Calculated properties

crystal	system	functional	remark	binding energy (positive if bound) relative to a free NH radical, charge 0 before and after [eV]	NH binding energy Eb (free-radical reference, EF at the a-InGaZnO4 VBM, positive = bound) [eV]	binding energy with respect to the gas-phase NH radical (positive when bound) for a Fermi level in the middle of the amorphous InGaZnO4 band gap [eV]	binding energy relative to an isolated NH radical (positive if bound) with the Fermi level at the conduction band minimum of amorphous InGaZnO4 [eV]
an O vacancy with added NH near the interface of amorphous SiO2 on amorphous InGaZnO4 (model 2)	5.7 Å into the amorphous SiO2 from interface 2	r2SCAN	one site in one model; not checked against measurements	7.15	3.65	5.16	6.67